{"compound": "c-In2O3", "system": "point defect Be_In, charge 0, spin 1/2, on the In site with 6 O at a mean 2.19 Å, about C1 symmetry, nucleus: In with 6 O at 2.18 to 2.20 Å, 3.7 Å from the atom with the most spin", "method": "r2SCAN on HSE06 geometries", "remark": "a lower, rearranged state exists; the isotropic part lacks core polarization", "isotropic part of the ¹¹⁵In hyperfine interaction [MHz]": -18.5, "axial hyperfine parameter b for indium-115 (with A∥ = a + 2b) [MHz]": -0.60}